DFT results

Within DFT-PBEsol, the (010) surface of MoW₂Nb₂ in Fmm2 (4.5 Å film) is found to have a work function φ of 4.58 eV.
Within DFT-PBEsol, the (100) surface of Co₂La₂Mg in C2/m (8.7 Å film) is found to have a work function φ of 2.95 eV.
A two-dimensional crystal of NbTe₂ in P6̄m2 (3 layers) was studied in v2-sregTM, where its work function φ equals 5.26 eV.
A thin film exposing the (112̄0) face of GaZnTi (about 8 Å thick, with In for the outermost Ga) was studied in DFT-r2SCAN, where its work function φ equals 4.59 eV.
The (001) surface of GaCo₈ in I4/mmm (5.2 Å film) was studied in DFT-r2SCAN, where its work function φ equals 4.35 eV.
Within DFT-r2SCAN, the (010) surface of In₅P₂Sb₃ in Immm (8.7 Å film) is found to have a work function φ of 4.64 eV.
Within DFT-HSE06, the (100) surface of Pd2PtSn2 in Cmc21 (6.5 Å film) is found to have a work function φ of 4.56 eV.
The (001) surface of NiRuSi in Pnma (10.4 Å film) was studied in v2-sregTM, where its work function φ equals 4.78 eV.